Computed values

transition-state theory on r²SCAN+rVV10 gives the reaction Si-N + HF → Si-F + H-N of one molecule with one Si-N bond in Si<sub>36</sub>N<sub>22</sub>C<sub>28</sub>H<sub>54</sub> model of a-SiCN:H at 39 at% H (at one 1.77 Å bond picked as typical, with the attacked Si bonded to 1 N and 3 C, and the leaving N to 3 Si at angles of 113° and 119° to the bond) (remark: not checked against measurements; the glass is a bond-switching model; the highest of 2 saddles; no tunnelling or back reaction) a log10 of the pre-exponential factor in s⁻¹ at 25 °C, including the zero-point contribution of 12.3, a log10 of the reaction rate constant k in s⁻¹ at 400 °C, starting from the molecular precursor state beside the bond of 1.3, a log10 per-bond rate (s⁻¹, equilibrated with 1 bar of gas, 400 °C) of -1.3, a log10 of the pre-exponential factor in s⁻¹ at 400 °C, including the zero-point contribution of 12.2, a log10 of the reaction rate constant k in s⁻¹ at 900 °C, starting from the molecular precursor state beside the bond of 5.9 and a log10 per-bond rate (s⁻¹, equilibrated with 1 bar of gas, 900 °C) of 1.6.